Calculated properties

With PET-OMat-S (machine-learned potential), we obtain for the neutral Al vacancy (site 3 of 4) in TiTaPt₂Al₄ in Pmm2 (vs. pure elements, 32 atoms/cell) a formation energy of 2.19 eV.

Calculations on a substitutional Ga impurity at the In site (11-fold site) in Au₇In₆Sn₂ in R3 (1 out of 12) with r²SCAN yield a lattice constant a of 7.815 Å, a lattice constant c of 19.67 Å, a mean distance from the doped site to its 11 nearest neighbours of 3.081 Å and a change in volume per atom of -1.662 %.